Calculated properties

r2SCAN on HSE06 geometries run on 4H-CSi, C–Ti defect pair (C_{Si}–Ti_{Si}), 4H polytype, charge -1, spin 1/2, on the quasi-cubic site of Si and the quasi-cubic site of Si, about C1 symmetry, nucleus: Ti with 4 C at 2.05 to 2.10 Å, part of the defect and with the most spin finished: net spin on the atom (in its Voronoi cell) = 0.659 electrons
PBEsol on HSE06 geometries run on monoclinic HfO₂, C–Sr defect pair (C_{O}–Sr_{Hf}), charge -1, spin 1/2, on the O site with 3 Hf at a mean 2.08 Å, about C1 symmetry, nucleus: Hf with 6 O at 2.02 to 2.29 Å and 1 C at 2.25 Å, 2.25 Å from the atom with the most spin finished: net spin on the atom (in its Voronoi cell) = 0.017 electrons